DFT results

| Formula | Space group | System | Method | Remark | Electron effective mass m* [m_e] | measured |
|---|---|---|---|---|---|---|
| Al2ZnO4 spinel | - | +2.4% biaxial strain in the (111) plane | DFT (PBEsol) | - | 0.33 | - |
| C6H18Cr2N12 | R-3 | at 4 GPa | DFT (r2SCAN) | - | 2.92 | - |
| wurtz-stannite GaCd2AgS4 | - | -4.5% biaxial strain in the (001) plane, other dimensions held | DFT (PBEsol) | - | 0.14 | - |
| B2SbAs | Cm | +3% uniaxial strain along [100] | DFT (PBEsol) | - | 0.29 | - |
| wurtzite BP | - | +4.5% shear strain between [1-100] and [11-20] | DFT-LDA | - | 0.32 | unstrained BP (zincblende, F-43m): electron mass = 0.67 m_e (300 K) |
| CuBC4N4 | P-43m | - | v2-sregTM | - | 2.55 | - |
| Al3InP2SbAs | Cm | -1% biaxial strain in the (100) plane | DFT (r2SCAN) | doubtful | 0.36 | - |
| Si6H22N2O6P2 | P21/c | - | r2SCAN+rVV10 | doubtful | 2.08 | - |
| C2H4N2Se2 | P21/c | - | HSE06+D3 | - | 1.05 | - |
| YTaN2O | Pmc21 | - | hybrid DFT (HSE06) | doubtful | 1.02 | - |
| ZnMg3CsPAs2 | Pmm2 | -1.5% biaxial strain in the (010) plane, other dimensions held | DFT (PBEsol) | - | 0.30 | - |
| In2Cd4AsPN8 | Pm | - | DFT (r2SCAN) | - | 0.14 | - |
| ScSiTe3 | P-31m | - | rVV10 | - | 0.52 | - |
| C6Cl2N2S4 | P21/c | +2.4% biaxial strain in the (001) plane, other dimensions held | rVV10 | - | 1.59 | - |
| Rb2PdH6 | Fm-3m | -1% biaxial strain in the (001) plane | DFT (PBEsol) | doubtful | 0.70 | - |
| CuH | P63mc | - | TPSS | - | 0.45 | - |